CsTl2LaCl6 (cesium thallium lanthanum chloride) (space group R3, No. 146)
functional: r2SCAN+rVV10
distance to the next valence band: 0.36 eV

KNaGa2I4 (potassium sodium gallium iodide) (space group P2/m, No. 10)
functional: r2SCAN+rVV10
distance to the next valence band: 0.28 eV

CsLa2CuSe3S (space group Cmcm, No. 63)
functional: r2SCAN+rVV10
distance to the next valence band: 0.00 eV

Rb2In2(Te4O10)(TeO3)2 (space group P-1)
functional: r²SCAN
distance to the next valence band: 0.01 eV

AuSbCl6 (space group P-1, No. 2)
functional: r2SCAN+rVV10
distance to the next valence band: 0.56 eV

BeZnSn2As4 (beryllium zinc tin arsenide) (space group I-42m, No. 121)
functional: r²SCAN
distance to the next valence band: 0.00 eV

Ca2LaAgS4 (calcium lanthanum silver sulfide) (space group P2/m, No. 10)
functional: r²SCAN
distance to the next valence band: 0.00 eV

Ba2ThF8 (space group I4/mmm)
functional: r²SCAN
distance to the next valence band: 0.12 eV

TiOSCl6 (space group P-1)
functional: r2SCAN+U+rVV10
distance to the next valence band: 0.13 eV

K3NaSi4 (space group P21/c)
functional: r²SCAN
distance to the next valence band: 0.00 eV

K14Ba2O9 (potassium barium oxide) (space group P-3, No. 147)
functional: r²SCAN
distance to the next valence band: 0.00 eV

InGaThBr6 (indium gallium thorium bromide) (space group P-31c, No. 163)
functional: r2SCAN+rVV10
distance to the next valence band: 0.00 eV

C12H6O4·2H2O (space group P-1)
functional: r2SCAN+rVV10
distance to the next valence band: 0.11 eV

TbSb2O4Cl (space group P4/mmm, No. 123)
functional: r²SCAN
distance to the next valence band: 0.86 eV

BaNb2O6 (barium niobium oxide) (space group P-31m, No. 162)
functional: r²SCAN
distance to the next valence band: 0.32 eV

Ba4As2BrCl (space group P2/m, No. 10)
functional: r2SCAN+rVV10
distance to the next valence band: 0.01 eV

TlHg6Se4Br5 (space group I4/m)
functional: r2SCAN+rVV10
distance to the next valence band: 0.10 eV

Cs3Tl(SeO4)2 (space group P-3m1, No. 164)
functional: r²SCAN
distance to the next valence band: 0.19 eV

Sr3VN3 (strontium vanadium nitride) (space group P6_3/m, No. 176)
functional: r²SCAN
distance to the next valence band: 0.00 eV

AgPaV2O8 (silver protactinium vanadium oxide) (space group P-3m1, No. 164)
functional: r²SCAN
distance to the next valence band: 0.00 eV

TiGeO4 (space group P2_1/c, No. 14)
functional: r²SCAN
distance to the next valence band: 0.60 eV

Sr2GeF8 (space group C2/m, No. 12)
functional: r²SCAN
distance to the next valence band: 0.07 eV

C10H22O2Sn (space group P-1, No. 2)
functional: r2SCAN+rVV10
distance to the next valence band: 1.21 eV

La2YCuTe5 (lanthanum yttrium copper telluride) (space group Cmc2_1, No. 36)
functional: r2SCAN+rVV10
distance to the next valence band: 0.19 eV

KZnSb (potassium zinc antimonide) (space group P-6m2, No. 187)
functional: r2SCAN+rVV10
distance to the next valence band: 0.00 eV

PrTmS3 (praseodymium thulium sulfide) (space group P2_1/m, No. 11)
functional: r²SCAN
distance to the next valence band: 0.05 eV

Rb2LiSbBr6 (space group Fm-3m, No. 225)
functional: r2SCAN+rVV10
distance to the next valence band: 0.73 eV

K4PaTa3O12 (space group Im-3m)
functional: r²SCAN
distance to the next valence band: 0.00 eV

NaAs (sodium arsenide) (space group P2_1/c, No. 14)
functional: r²SCAN
distance to the next valence band: 0.10 eV

AgBiO2 (silver bismuth oxide) (space group P6_3/mmc, No. 194)
functional: r²SCAN
distance to the next valence band: 0.30 eV

HgSnS (mercury tin sulfide) (space group P3m1, No. 156)
functional: r2SCAN+rVV10
distance to the next valence band: 1.76 eV

K2ScP2S7 (space group P-1)
functional: r2SCAN+rVV10
distance to the next valence band: 0.02 eV